DFT results

RhPt3Ga2 (Pmc2_1, no. 26) was studied in r2SCAN, where its reflectance (450 nm) equals 53 %, its reflectance (550 nm) equals 57 %, its reflectance (633 nm) equals 62 % and its reflectance (650 nm) equals 62 %.
Sr3Pd7Zn2 (R-3m) was studied in r2SCAN, where its reflectance (450 nm) equals 52 %, its reflectance (550 nm) equals 56 %, its reflectance (633 nm) equals 59 % and its reflectance (650 nm) equals 58 %.
PrNi9Si2 (I4_1/amd, no. 141) was studied in r2SCAN, where its reflectance (450 nm) equals 60 %, its reflectance (550 nm) equals 65 %, its reflectance (633 nm) equals 67 % and its reflectance (650 nm) equals 67 %.
ThCoGa (P-62m, no. 189) was studied in r2SCAN, where its reflectance (450 nm) equals 56 %, its reflectance (550 nm) equals 55 %, its reflectance (633 nm) equals 57 % and its reflectance (650 nm) equals 57 %.
Within r2SCAN, TiZn3Ga3 (R-3m, no. 166) is found to have a reflectance (450 nm) of 54 %, a reflectance (550 nm) of 55 %, a reflectance (633 nm) of 56 % and a reflectance (650 nm) of 56 %.
TiNiB4 (P6/mmm, no. 191) was studied in r2SCAN, where its reflectance (450 nm) equals 44 %, its reflectance (550 nm) equals 46 %, its reflectance (633 nm) equals 50 % and its reflectance (650 nm) equals 51 %.
Pd3Bi2S2 (I2_13, no. 199) was studied in r2SCAN, where its reflectance (450 nm) equals 50 %, its reflectance (550 nm) equals 50 %, its reflectance (633 nm) equals 51 % and its reflectance (650 nm) equals 52 %.
HfFe (Pm-3m) was studied in r2SCAN, where its reflectance (450 nm) equals 51 %, its reflectance (550 nm) equals 46 %, its reflectance (633 nm) equals 50 % and its reflectance (650 nm) equals 50 %.
Within r2SCAN, ScMoNi6 (Pmm2, no. 25) is found to have a reflectance (450 nm) of 60 %, a reflectance (550 nm) of 61 %, a reflectance (633 nm) of 63 % and a reflectance (650 nm) of 63 %.
NbCoSi (P4/nmm, no. 129) was studied in r2SCAN, where its reflectance (450 nm) equals 49 %, its reflectance (550 nm) equals 51 %, its reflectance (633 nm) equals 55 % and its reflectance (650 nm) equals 55 %.
Within r2SCAN, Ta3VMo8 (Immm) is found to have a reflectance (450 nm) of 58 %, a reflectance (550 nm) of 56 %, a reflectance (633 nm) of 57 % and a reflectance (650 nm) of 58 %.
Within r2SCAN, Sc2SnS (R-3m, no. 166) is found to have a reflectance (450 nm) of 49 %, a reflectance (550 nm) of 57 %, a reflectance (633 nm) of 59 % and a reflectance (650 nm) of 59 %.
Within r2SCAN, Sc5RuAg4 (P4/mmm) is found to have a reflectance (450 nm) of 40 %, a reflectance (550 nm) of 39 %, a reflectance (633 nm) of 47 % and a reflectance (650 nm) of 47 %.
Ca3YPd4 (P4/mmm, no. 123) was studied in r2SCAN, where its reflectance (450 nm) equals 45 %, its reflectance (550 nm) equals 63 %, its reflectance (633 nm) equals 71 % and its reflectance (650 nm) equals 73 %.
Within r2SCAN, face-centered cubic platinum is found to have a reflectance (450 nm) of 72 %, a reflectance (550 nm) of 78 %, a reflectance (633 nm) of 79 % and a reflectance (650 nm) of 80 %.
ScHf2Zr (R3m, no. 160) was studied in r2SCAN, where its reflectance (450 nm) equals 50 %, its reflectance (550 nm) equals 55 %, its reflectance (633 nm) equals 55 % and its reflectance (650 nm) equals 55 %.
ordered Sr0.5Ca0.5Ga (Cmcm, no. 63) was studied in r2SCAN, where its reflectance (450 nm) equals 40 %, its reflectance (550 nm) equals 51 %, its reflectance (633 nm) equals 54 % and its reflectance (650 nm) equals 54 %.
Within r2SCAN, Ti5W (P-62m) is found to have a reflectance (450 nm) of 56 %, a reflectance (550 nm) of 60 %, a reflectance (633 nm) of 63 % and a reflectance (650 nm) of 63 %.
Rh5Ir2Pt (I4/mmm, no. 139) was studied in r2SCAN, where its reflectance (450 nm) equals 77 %, its reflectance (550 nm) equals 81 %, its reflectance (633 nm) equals 81 % and its reflectance (650 nm) equals 81 %.
Within r2SCAN, MgAg2Ga2 (C2/m, no. 12) is found to have a reflectance (450 nm) of 74 %, a reflectance (550 nm) of 77 %, a reflectance (633 nm) of 76 % and a reflectance (650 nm) of 76 %.
Within r2SCAN, CsCl-type Mg0.5Hg0.5 is found to have a reflectance (450 nm) of 72 %, a reflectance (550 nm) of 93 %, a reflectance (633 nm) of 92 % and a reflectance (650 nm) of 92 %.
Within r2SCAN, B1 hafnium nitride is found to have a reflectance (450 nm) of 86 %, a reflectance (550 nm) of 94 %, a reflectance (633 nm) of 96 % and a reflectance (650 nm) of 96 %.
Within r2SCAN, hcp gadolinium (P6_3/mmc, no. 194) is found to have a reflectance (450 nm) of 51 %, a reflectance (550 nm) of 52 %, a reflectance (633 nm) of 57 % and a reflectance (650 nm) of 58 %.
Within r2SCAN, Sc3Rh4As4 (Immm) is found to have a reflectance (450 nm) of 50 %, a reflectance (550 nm) of 48 %, a reflectance (633 nm) of 50 % and a reflectance (650 nm) of 50 %.